First-principles data

chalcopyrite copper gallium telluride (I-42d), temperature: 300 by HSE06 => HSE06 lattice thermal conductivity κ_lat in the c direction at 300 K from the phonon Boltzmann equation 10.27 W m-1 K-1; vs measured: thermal conductivity = 0.064 W/(cm K) (chalcopyrite)
monoclinic Ca4Al2Si2O11 (Cc), temperature: 300 by HSE06 => HSE06 lattice thermal conductivity κ_lat in the c direction at 300 K from the phonon Boltzmann equation 2.07 W m-1 K-1
takedaite (tricalcium diborate), temperature: 300 by HSE06 => HSE06 lattice thermal conductivity κ_lat in the c direction at 300 K from the phonon Boltzmann equation 1.54 W m-1 K-1
kesterite Ag2ZnGeS4 (I-4), temperature: 300 by HSE06 => HSE06 lattice thermal conductivity κ_lat in the c direction at 300 K from the phonon Boltzmann equation 1.02 W m-1 K-1
orthorhombic BaGa2Se4 (Cccm), temperature: 300 by HSE06 => HSE06 lattice thermal conductivity κ_lat in the c direction at 300 K from the phonon Boltzmann equation 1.18 W m-1 K-1
Ga2AlN3 (Imm2), temperature: 300 by HSE06 => HSE06 lattice thermal conductivity κ_lat in the c direction at 300 K from the phonon Boltzmann equation 118.30 W m-1 K-1
orthorhombic CaGaON (Pca2_1), temperature: 300 by HSE06 => HSE06 lattice thermal conductivity κ_lat in the c direction at 300 K from the phonon Boltzmann equation 10.64 W m-1 K-1
orthorhombic CuGeAsTe (I2_12_12_1), temperature: 300 by HSE06 => HSE06 lattice thermal conductivity κ_lat in the c direction at 300 K from the phonon Boltzmann equation 7.00 W m-1 K-1